First-principles data

| crystal | symmetry | lab value | theory | result |
|---|---|---|---|---|
| monoclinic MoCoSr2O6 | P2_1/c | MoCoSr2O6 (B-site ordered perovskite, I4/m): Néel temperature 34 K | r²SCAN+U | antiferromagnetic transition temperature 28 K; T_ord (mean field) 44 K; Curie-Weiss temperature θCW -48 K; width of the magnon spectrum 8.0 meV; maximum magnon velocity 5.5 km/s |
| monoclinic WCoPb2O6 | C2/m | WCoPb2O6 (phase not stated): Néel temperature 9 K (approximate) | r²SCAN+U | antiferromagnetic transition temperature 20 K; T_ord (mean field) 27 K; Curie-Weiss temperature θCW -28 K; width of the magnon spectrum 4.7 meV; maximum magnon velocity 3.3 km/s |
| Rb2Mn2C12O12·2H2O | P21/c | - | r²SCAN+rVV10 | antiferromagnetic transition temperature 7.2 K; T_ord (mean field) 16 K; Curie-Weiss temperature θCW -18 K; width of the magnon spectrum 1.6 meV; maximum magnon velocity 0.94 km/s; spin-wave velocity along the slowest direction 0.31 km/s |
| tetragonal ReK2I2Cl4 | I4/mmm | - | r²SCAN+rVV10 | antiferromagnetic transition temperature 45 K; T_ord (mean field) 64 K; Curie-Weiss temperature θCW -100 K; width of the magnon spectrum 14 meV; maximum magnon velocity 11 km/s; spin-wave velocity along the slowest direction 5.8 km/s |